Q: What does rev-vdW-DF2 give for GeIn2SnTe5 in R3m, no. 160?
A: The ΔHf is -0.23 eV atom⁻¹.

Q: What does GGA-PBEsol give for BaHfIr6Si4 in P6/mmm?
A: The ΔHf is -0.63 eV atom⁻¹.

Task: estimate the SevenNet-l3i5 (machine-learned potential) result for ScTaInC in P3m1 (P3m1 order with 33% unlike pairs).
Answer: ΔHf -0.58 eV atom⁻¹

Experimentally, MgO (Fm-3m) has a formation enthalpy of -601.6 kJ/mol (298 K, microcrystal).
Q: What does WC give for MgO in F-43m?
A: The ΔHf is -2.67 eV atom⁻¹.

Q: What does GGA-PBE give for Ca2MoFeSi2 in P-4m2 (remark: doubtful: it includes the strain energy of another functional's geometry)?
A: The ΔHf is -0.34 eV atom⁻¹.

Q: What does r2SCAN meta-GGA give for HfGeO4 in P-4m2?
A: The ΔHf is -2.52 eV atom⁻¹.

Task: estimate the r2SCAN meta-GGA result for GaInSe3 in P63/mmc, no. 194.
Answer: ΔHf -0.51 eV atom⁻¹

Q: What does GGA-PBE give for ScCo6Ge6 in P6/mmm?
A: The ΔHf is -0.35 eV atom⁻¹.

In experiments on NZr (Fm-3m), the formation enthalpy is -87 kcal/mol, or -1.89 eV/atom (298 K).
Task: estimate the optB86b-vdW result for rock-salt NZr in Fm-3m, no. 225.
Answer: ΔHf -1.99 eV atom⁻¹

Task: estimate the PBE+U result for Fe4GdP12 in Im-3, no. 204.
Answer: ΔHf -0.61 eV atom⁻¹

Task: estimate the r2SCAN meta-GGA result for NaPt3C in P6/mmm.
Answer: ΔHf -0.01 eV atom⁻¹

As measured, O2Si (alpha quartz, P3121) has a formation enthalpy of -910.94 kJ/mol.
Q: What does vdW-DF-C09 give for O2Si in I41/amd, no. 141 (remark: doubtful: it includes the strain energy of another functional's geometry)?
A: The ΔHf is -2.77 eV atom⁻¹.

Q: What does GGA-PBEsol give for Ga2ScTa in Pmmm, no. 47?
A: The ΔHf is -0.37 eV atom⁻¹.

Q: What does r2SCAN meta-GGA give for Sn5SeTe4 in I4/mmm (remark: doubtful: it includes the strain energy of another functional's geometry)?
A: The ΔHf is -0.28 eV atom⁻¹.

Q: What does PBE+D3(BJ) give for As3GaIn2 in I-4m2, no. 119?
A: The ΔHf is -0.21 eV atom⁻¹.

Task: estimate the DFT-LDA result for ordered In0.75Ga0.25P0.25As0.75 in Pmm2, no. 25.
Answer: ΔHf -0.23 eV atom⁻¹

Task: estimate the GGA-PBE result for C3Ge3Si8 in Cm, no. 8.
Answer: ΔHf 0.43 eV atom⁻¹

Q: What does r2SCAN meta-GGA give for HfMoN2 in P-3m1, no. 164?
A: The ΔHf is -1.01 eV atom⁻¹.

Task: estimate the r2SCAN meta-GGA result for CoSi4Zr in Amm2, no. 38 (remark: doubtful: it includes the strain energy of another functional's geometry).
Answer: ΔHf -0.23 eV atom⁻¹

Task: estimate the GGA-PBE result for Al2Ni7Si2 in P-6m2, no. 187.
Answer: ΔHf -0.48 eV atom⁻¹

Task: estimate the GGA-PBEsol result for C3NbTaV in P-3m1, no. 164 (P-3m1 configuration, 0% heteroatomic pairs).
Answer: ΔHf -0.57 eV atom⁻¹

Task: estimate the DFT-LDA result for MoO12Re3 in Im-3m, no. 229.
Answer: ΔHf -2.03 eV atom⁻¹

In experiments on Cl2Zn (phase not stated), the formation enthalpy is -415.89 kJ/mol (298 K).
Task: estimate the rev-vdW-DF2 result for Cl2Zn in C2/m, no. 12.
Answer: ΔHf -1.24 eV atom⁻¹

Task: estimate the MACE-MPA-0 (machine-learned potential) result for HfTaNb2C4 in C2/m.
Answer: ΔHf -0.72 eV atom⁻¹

Task: estimate the PBE+U result for NaSrCrO3 in Cmce.
Answer: ΔHf -2.26 eV atom⁻¹

Q: What does PET-OMAD-S (machine-learned potential) give for S4Se4W3Zr in P3m1, no. 156 (remark: doubtful: it includes the strain energy of another functional's geometry)?
A: The ΔHf is -0.83 eV atom⁻¹.

Task: estimate the SCAN result for ordered PbS0.5Se0.5 in C2/m, no. 12 (remark: doubtful: it includes the strain energy of another functional's geometry).
Answer: ΔHf -0.61 eV atom⁻¹

Q: What does AM05 give for BeO2Zn in P3m1, no. 156?
A: The ΔHf is -1.99 eV atom⁻¹.

Q: What does PW91 give for ordered Sc0.5In0.5N in P4/mmm, no. 123?
A: The ΔHf is -0.77 eV atom⁻¹.

Task: estimate the TPSS result for MoN4NbTi2 in P3m1, no. 156 (remark: doubtful: it includes the strain energy of another functional's geometry).
Answer: ΔHf -1.15 eV atom⁻¹

Experiment gives GeSb2Te4 (layered tetradymite-like, R-3m) a formation enthalpy of -79.14 kJ/mol (298 K, silver-saturated, extrapolated from 455-505 K, EMF of galvanic cells).
Task: estimate the LAK result for GeSb2Te4 in I-4m2 (remark: doubtful: it includes the strain energy of another functional's geometry).
Answer: ΔHf 0.15 eV atom⁻¹

Q: What does PET-MAD-S 1.6 (machine-learned potential) give for AgAuCl2 in R-3m?
A: The ΔHf is -0.25 eV atom⁻¹.